First-principles data

(0001)-oriented wurtzite Zn$_{0.67}$Mg$_{0.33}$O between short-circuited aluminum-terminated RhAl(001) electrodes, t = 8 cation planes, ordered alloy with the scarcer cation in zigzag chains, RhAl (CsCl structure) with in-plane lattice set to the film's, uniformly polarized by r2SCAN+rVV10 (remark: not checked against measurements; the electrode is strained by up to 5.8%; an interface reacted; a band edge is near the Fermi level in r2SCAN+rVV10, so carriers may spill into the film) -> E$_{z}$ in the film (+z along the out-of-plane polarization) 3.3 MV/cm
zinc-blende AsGa [#216], As-Be pair (As$_{Ga}$–Be$_{Ga}$), charge 0, spin 1/2, about Cs symmetry, nucleus: As with 4 As at 2.52 to 2.58 Å, part of the defect, 2.58 Å from the atom with the most spin by HSE06 -> quadrupole coupling constant e²qQ/h of ⁷⁵As -19.4 MHz, EFG asymmetry parameter η 0.04, Voronoi spin population of the atom 0.043 electrons, l = 0 projected spin population in the atom's PAW sphere 0.112 electrons, local p-channel spin population (PAW-sphere projection) -0.040 electrons, d-projected spin magnetization within the atom's PAW sphere 0.001 electrons
amorphous SiO$_{2}$ (OH/Si = 1/6, modeled as Si$_{36}$O$_{75}$H$_{6}$), reaction Si-O + HBr → Si-Br + H-O of one molecule with one Si-O bond, lowest of all such bonds tested by rev-vdW-DF2 on r2SCAN+rVV10 geometries (remark: barely checked against measurements; the glass is a bond-switching model; probably about 0.2 eV too low, to judge by coupled cluster on molecules; a higher saddle may lie on the way) -> barrier height ΔE‡ relative to the infinitely separated molecule and glass 0.61 eV
GeCl$_{3}$CH$_{2}$CH$_{3}$ + Zn(C$_{2}$H$_{5}$)$_{2}$ → GeCl$_{2}$(CH$_{2}$CH$_{3}$)$_{2}$ + Zn(C$_{2}$H$_{5}$)Cl ligand-exchange transition state in the gas phase, reaction path with 2S+1 = 1 by ωB97X-D3(BJ) -> magnitude of the imaginary vibrational frequency 118 cm⁻¹, Cl–Zn bond length (additional bond between the reactants) 2.59 angstrom, Mayer bond order of the additional Cl–Zn bond between the two reactants 0.29, Hirshfeld charge of the first reactant fragment -0.10 e
beta-Si3N4 [P63/m], Ti on Si's site next to a vacancy of N, charge +3, on the N site with 3 Si at 1.73 Å, atom: Ti with 4 N at 1.85 to 2.27 Å, part of the defect by r2SCAN ΔSCF (remark: such values missed their lab check, which had only other elements) -> Ti 2p initial-state CLS vs. Ti_Si (q = 0) 2.20 eV
hexagonal AlCTa$_{2}$ [#194], vacancy-assisted Y migration, Y substituting for Al together with an Al vacancy as the initial state, whose lowest-energy solute-vacancy complex places Y on an Ta site by PBEsol on r2SCAN geometries (remark: not checked against measurements; an upper bound; activation energies built on it missed their lab check) -> migration energy in the (001) plane 1.05 eV, peak energy of the highest impurity–vacancy exchange step, measured from the most strongly bound impurity–vacancy pair 0.79 eV
sapphire (Al$_{2}$O$_{3}$), Ga-N pair (Ga$_{Al}$–N$_{O}$), charge 0, spin 1/2, about C1 symmetry, nucleus: O with 4 Al at 1.86 to 1.97 Å, 2.83 Å from the atom with the most spin by HSE06 -> a$_{iso}$(¹⁷O) -3.45 MHz, anisotropic part b of the ¹⁷O hyperfine interaction (A∥ = a$_{iso}$ + 2b) -2.56 MHz, ¹⁷O quadrupole coupling constant 2.36 MHz, EFG asymmetry parameter η 0.55, Voronoi spin population of the atom 0.013 electrons, l = 0 projected spin population in the atom's PAW sphere 0.001 electrons
reaction Al(CH3)2Cl* → Al(CH3)Cl* + CH3* on Al-terminated RuAl(100) precovered with 2.5 (EtCp) per nm², supercell area of 1.61 nm² by harmonic transition-state theory on r2SCAN+rVV10//rev-vdW-DF2 (remark: the same calculation in rev-vdW-DF2 missed its lab check on clean surfaces' barriers; the barrier may be too high, as the path starts above the reactants' lowest state; the saddle has no imaginary mode on a rigid slab; the layer rearranges into a higher form than its reference, and a lower one may exist; the search may have missed a lower arrangement of the layer; may be too fast, as any rise to the separated fragments isn't counted) -> log10 k$_{fwd}$ (s⁻¹) at 200 °C -1.4, log10 k$_{fwd}$ (s⁻¹) at 300 °C 1.1, log10 k$_{fwd}$ (s⁻¹) at 400 °C 2.8, log10 of the reactive sticking probability at 300 °C, assuming no blocking by the layer -9.2
amorphous 2:1:2 indium-gallium-zinc oxide, O atom (bonded to 2 In and 1 Ga; 2.75 Å from the defect) at an O vacancy with one H 3.5 Å away (charge -1; as H on metal; the missing O was bonded to 2 In and 1 Zn; the metals nearest to the vacant site are In at 1.6 Å, Zn at 1.7 Å, Zn at 1.8 Å, In at 3.6 Å and Zn at 4.0 Å) by HSE06 on r2SCAN geometries (remark: such values missed their lab check; a learned potential made the glass; metals trap two of the electrons, and in HSE06 such forms are almost never as stable as charge +1) -> ¹⁷O NMR quadrupolar coupling parameter C_Q 6.13 MHz
the first transition state in the aqueous cleavage of the Si-N bond of Si(NH2)2(OH)-NHSiH3 (a cluster model of silicon nitride) by H3PO4, 2 further explicit waters, etchant at 1 mol/L, associative path; at this point: Si-O forms and H transfer by ωB97M-V/SMD//B3LYP-D4 -> WBI(Si–N_leaving) 0.86, IAO-derived charge of the silicon center 1.81 e, intrinsic atomic orbital (IAO) charge of the departing nitrogen -1.17 e, Wiberg bond index of the forming Si–O bond 0.15
alpha-quartz O$_{2}$Si, Si-site Ag (Ag$_{Si}$), μ$_{tot}$(q = -1) = 0 μB, μ$_{tot}$(q = -2) = 1 μB by DD-r2SCAN -> ΔQ (-1/-2) 9.91 amu^½ Å, largest shift in atomic position between the relaxed -1 and -2 charge states 0.72 angstrom
Ru(dmbd)(CO)$_{3}$* → Ru(CH$_{3}$C(CH$_{2}$)C(CH$_{2}$)CH$_{2}$)(CO)$_{3}$* + H* on Ru(10$\bar{1}$5) + 5.9 CO/nm², 1.69 nm² cell, dmbd: 2,3-dimethylbutadiene by RPBE//rev-vdW-DF2 -> E$_{a}$ from the adsorbed reactant 0.45 eV